DFT results

- PtGe3SeSTe2 (space group Pm): PET-OMat-S (machine-learned potential) volume 23.2 Å³/atom
- Cs2PbZnBr6 (space group Pmm2): HSE06@PBE calculated smallest direct gap 2.533 eV
- bismuth sulfide, two-dimensional (2D) nanosheet, biaxial in-plane strain ε = +2.4%: PBE+D3 ionization potential 6.41 eV
- AgIn3 (space group P4/mmm): DFT (PBE) lattice constant a 3.314 Å, lattice constant c 8.842 Å, density 7.736 g/cm³, mean distance to the nearest neighbour 3.115 Å